DFT results

a Si vacancy near the interface of SiO2 on 4H-SiC(11-20) (3.8 Å into the 4H-SiC from interface 2, at a site bonded to 4 C) was studied in HISS (remark: one site in one model; the defect moves or rebonds away from this site; the same calculation in HSE06 missed its lab check), where its position of the +2/+1 charge transition level relative to the valence-band maximum of 4H-SiC equals 1.42 eV, its position of the +1/0 charge transition level relative to the valence-band maximum of 4H-SiC equals 2.35 eV and its position of the 0/-1 charge transition level relative to the valence-band maximum of 4H-SiC equals 2.00 eV.